First-principles data

Compound	Symmetry	Case	Theory	Calculated energy gap [eV]
CaPbHf2O6	Imm2	-	MVS	3.80
MgTiCu2	Fm-3m	-	revTPSS	0.00
MgCd3SeTe3	R3m	sheared by +2.4% between the [11-20] and [0001] axes	hybrid DFT (HSE06)	1.63
Li2SrSnTe4	I-42m	-	DFT (LDA)	0.26
Ta3Mn3Ir3AlTl2	Imm2	-	DFT (r2SCAN)	0.27
Mo2TiSe6	C2/m	-	DFT (LDA)	0.00
half-Heusler TiPtGe	F-43m	uniaxial strain ∥ [110]: -0.75%	evGW@r2SCAN	1.38
WAs2 (tungsten diarsenide)	C2/m	uniaxial strain ∥ [010]: +2%	MS2	0.00
Al3BP3As	Pmm2	+0.5% isotropic strain within the (001) plane	DFT (r2SCAN)	1.08
Hg4SSe2Te	Cmmm	on the lattice of Eu4SSe2Te	LDA+U+SOC	0.00
GaAl4BP6	Cm	-	hybrid DFT (HSE06)	1.82
TaNbAs2	Imm2	-	LDA (VWN)	0.00